We ran r2SCAN+rVV10 on the reaction Mg-O + H2O → Mg-OH + H-O of one molecule with one Mg-O bond in glassy MgAl2O4 (for one 2.27 Å bond chosen for a low-energy transition state, attacked Mg bonded to 5 O, leaving O bonded to 2 Al and 2 Mg at 86°, 89° and 127° to that bond) (remark: barely checked against measurements; a learned potential made the glass; other bonds change too; probably about 0.2 eV too low, to judge by coupled cluster on molecules; the search is unsure in glasses with a metal; next to no barrier is left with zero-point energy) and found that its Ea (from the molecule's lowest state next to the bond) is 0.02 eV.
When the reaction Ru(EtCp)2 → C14H17Ru* + H* (by C-H scission, with the H going to the surface's O; Ru(EtCp)2 = bis(ethylcyclopentadienyl)ruthenium) on (0001)-oriented Ru with a (2×2) superstructure of hcp-bound O (one O per four surface Ru atoms) (cell footprint 1.01 nm²) is calculated with optB88-vdW//r2SCAN+rVV10 (remark: r2SCAN+rVV10 missed its lab check on barriers; a higher saddle may lie on the way; crowded by its periodic images; the saddle covers only part of the step), the activation energy Ea referenced to the adsorbed state is 0.69 eV.
When tetrakis(dimethylamido)hafnium adsorbed on a full inhibitor layer of butylphosphonic acid (bound by BuPO3H2 → PC4H10O3* + ½ H2; 5.6 per nm²) on clean TiN(100) surface (cell footprint 1.78 nm²) is calculated with r2SCAN+rVV10 (remark: not checked against measurements; its electronic state is in doubt), the molecular ΔE_ads (negative for binding) is -0.56 eV.
When GaEt3 adsorbed on hydroxylated rutile SnO2(110), with 4.7 terminal OH and 4.7 bridging OH per nm² (molecularly adsorbed at 0.78 per nm²) is calculated with r2SCAN+rVV10 (remark: the gap nearly closes, so it's sensitive to the cell and method; at best metastable, as a reacted form is lower in r2SCAN+rVV10), the distortion energy of the surface on adsorption is 0.19 eV, the adsorbate contribution to the deformation energy is 0.21 eV, the interaction energy between the deformed adsorbate and the deformed surface is -1.43 eV and the non-local van der Waals contribution to the adsorption energy is -0.53 eV.